[RPBE at r2SCAN's lattice] diamond cubic silicon (Fd-3m, cubic), substitutional B atom next to an interstitial H atom, charge 0, C3v symmetry, local vibrational mode: the highest of 3, an asymmetric B-H-Si stretch (remark: rough, as the stretch pulls hard on its neighbours): harmonic mode frequency ω (64-site supercell, Brillouin zone sampled at one point) = 1985 1/cm
[DD-r2SCAN] c-boron nitride, vanadium replacing B, lowest-energy structure taken separately for each charge (remark: not checked against measurements): P_min (q = +1, EF at VBM), lowest principal value of the elastic dipole tensor Pij (P > 0 for expansion) = 24.6 eV, elastic dipole tensor, middle principal component, q = +1, EF at VBM, positive if the defect expands the lattice = 24.6 eV, elastic dipole tensor, max. principal value (q = +1, EF at VBM, > 0 for expansion) = 29.0 eV